First-principles data

According to PBE0-D3(BJ), the gas-phase reaction Ca(allyl)2 → Ca(allyl) + allyl has a shortest Ca-C distance to the leaving ligand in the reactant of 2.535 Å, a largest Ca-C separation between the centre and the leaving ligand in the reactant of 2.559 Å, a summed Wiberg-Mayer bond order to the departing ligand of 0.40, a sum of Bader atomic charges over the leaving ligand in the reactant of -0.75 e and an electronic bond dissociation energy without fragment relaxation of 269 kJ/mol.